## one He atom on free-standing monolayer hexagonal BN containing one divacancy
rev-vdW-DF2 on r2SCAN+rVV10 geometries results
remark: r2SCAN+rVV10 missed its lab check on the few such cases measured
adsorption energy (in its physisorption well, negative if bound): -0.020 eV

## N adsorbed on Ru(10-11), 1.5 nitrogen atoms per square nanometre, energetically most favourable site
r2SCAN+rVV10 on rescaled rev-vdW-DF2 geometries results
remark: the same calculation in rev-vdW-DF2 missed its lab check on pure metals
adsorption energy (N taken from gaseous NH3 minus 3/2 H2, negative if exothermic): -0.30 eV

## atomic H on the Si-terminated C49-TiSi2(021) surface, axes a < c < b, 1.2 H atoms/nm², most stable site
RPBE on rescaled rev-vdW-DF2 geometries results
remark: the same calculation in rev-vdW-DF2 missed its lab check on pure metals; the real surface would probably be partly covered by its own adatoms
adsorption energy (H taken from gaseous ½ H2, negative if exothermic): -0.23 eV

## one O2 molecule on free-standing monolayer h-BN with a triangular 16-atom hole (ten B and six N) whose 12 rim atoms are replaced by O, relaxed defect asymmetric between its two sides, one designated the upper
HSE06-D3(BJ) on r2SCAN+rVV10 geometries results
remark: r2SCAN+rVV10 missed its lab check on the few such cases measured
adsorption energy (in its physisorption well on the upper side, negative if bound): -0.069 eV

## one H2S molecule on free-standing graphene with a 10-atom vacancy cluster (two fused rings) edged by 8 C-H groups (one H per rim carbon)
rev-vdW-DF2 on r2SCAN+rVV10 geometries results
remark: r2SCAN+rVV10 missed its lab check on the few such cases measured
adsorption energy (in its physisorption well, negative if bound): -0.254 eV